DFT results

GaAl₇O₁₂ in R-3, (10-11) slab, top layer 4 O, then GaAl₃, from the bulk band edges by HSE06 hybrid DFT => IP 7.98 eV
Y5Ge1.5Ga1.5 in P63/mcm, random alloy by r2SCAN meta-GGA => atomic volume 25.8 Å^3/atom
petedunnite (CaZnSi₂O₆) in C2/c, (110) slab, top layer O, then Zn, from the bulk band edges by HSE06 hybrid DFT => electron affinity (EA) 2.36 eV
HfNb₃O₆ in R-3, V_Nb by HSE06 hybrid DFT (remark: further charges may be stable) => (3−/2−) thermodynamic transition level above the valence band edge 1.85 eV, (3−/2−) thermodynamic transition level below the conduction band edge 0.15 eV
ZnₓCd₁₋ₓTiO₃ (x = 0.75) in R-3, substitutionally disordered alloy by HSE06 hybrid DFT => calculated band-gap energy 4.77 eV
4H-SiC, F_C-Mg_Si associate by r2SCAN meta-GGA => lowest total energy found for defects 3.61 Å apart minus that of the nearest pair in the +1 charge state 1.82 eV
MgZn₃Te₄ in I-42m, (110) slab, top layer Zn₂Te, then Te, from the bulk band edges by r2SCAN+rVV10 => electron affinity (EA) 3.65 eV
A-type Y₂O₃, V_Y by r2SCAN with HSE06 band edges (remark: further charges may be stable) => unpaired electron count at charge +2 1, unpaired electron count at charge +1 0.00, unpaired electron count at charge -1 0.00, unpaired electron count at charge -3 0.00
AlSiO₃ in P-31m, C_O by r2SCAN with HSE06 band edges => (2−/−) thermodynamic transition level above the valence band edge 4.91 eV, (2−/−) thermodynamic transition level below the conduction band edge 1.91 eV
HgGa2Se2 in R-3m, (0001) surface, ending in half a plane of Hg over Se by r2SCAN+rVV10 => surface formation energy 0.28 J/m²
CrVO4-type InPO₄, C_O, 8f (0, 0.25, 0.06) by r2SCAN with HSE06 band edges => unpaired electron count at charge +2 0.00, unpaired electron count at charge +1 1, unpaired electron count at charge 0 0.00, unpaired electron count at charge -1 1, unpaired electron count at charge -2 0.00
Sc₂SeS₂ in Immm, excess electron self-trapped as a small polaron by r2SCAN meta-GGA (remark: no self-trapped carrier was found) => self-trapping energy 0.00 eV
olivine FePO₄, (101) slab, top layer 2 O, then O, from the bulk band edges by r2SCAN+U => IP 8.41 eV
NbP in I4₁md, dilute Al impurity by r2SCAN meta-GGA (remark: it replaces Nb) => enthalpy of dissolution per solute atom at saturation 2.30 eV, volume change 0.4 Å³ per solute atom
cubic Sc2O3 in Ia-3, O vacancy by DD-RSH-CAM => (+/2+) thermodynamic transition level above the valence band edge 4.16 eV, (+/2+) thermodynamic transition level below the conduction band edge 3.12 eV, (0/+) thermodynamic transition level above the valence band edge 5.09 eV, (0/+) thermodynamic transition level below the conduction band edge 2.20 eV, (−/0) thermodynamic transition level above the valence band edge 6.47 eV, (−/0) thermodynamic transition level below the conduction band edge 0.81 eV
AlTi₃N₂ MAX phase, (10-11) slab, top layer Al (out of AlTiN), then Ti, TiN (out of AlTiN), Ti, N, AlN (out of AlTiN) and Ti and, on the other side, top layer Ti (out of AlTiN), then N, Al (out of AlTiN), Ti, Ti, TiN (out of AlTiN) and N by r2SCAN meta-GGA => mean E_surf 1.98 J/m², average tensile surface stress (τ_11 + τ_22)/2 2.2 N/m